Simulation summary

Zr3S2Se2Te2 (P3m1) by HSE06+D3(BJ) (remark: doubtful: it includes the strain energy of another functional's geometry) → ΔH_f -1.45 eV atom⁻¹
KNiAu3C6N6 (P312) by BEEF-vdW → magnetic moment per atom 0.12 μ_B/atom
V3Se (I-42m), under uniaxial strain of +1.5% in the [001] direction by r2SCAN meta-GGA → avg. transverse strain ε_T -0.514 %
Ni3Al (I4/mmm) by HSE03 → average volume per atom 11.0 Å³ per atom
InB2P2Sb (P3m1), on the lattice of GaB2P2Sb by r2SCAN meta-GGA → electronic density of states near the Fermi level (within about 0.2 eV) 0.133 states/eV per atom
2H-VTe2 by PET-OMat-S (machine-learned potential) (remark: doubtful: it includes the strain energy of another functional's geometry) → ΔH_f -0.31 eV atom⁻¹
Zr2MnRh (Immm) by MACE-MPA-0 (machine-learned potential) → polycrystalline transverse sound velocity 2.454 km s⁻¹, elastic Debye temperature θ_D 317.2 K
Cd5Hg2S7 (R3m) by r2SCAN meta-GGA → electron effective mass m* 0.10 m0